According to r²SCAN-D4//PBE0-D3(BJ), the gas-phase reaction Ti(SiCl3)Cl3 → TiCl3 + SiCl3 (remark: not checked against measurements) has a ΔH_diss(298 K) of the bond of 173.8 kJ mol⁻¹. At the PBE0-D3(BJ) level, the gas-phase reaction Sb(SiMe3)3 → Sb(SiMe3)2 + SiMe3 shows a ΔH_diss(298 K) of the bond of 265.5 kJ mol⁻¹ and a ΔS(298 K, 1 bar) for the reaction of 204 J/(mol K).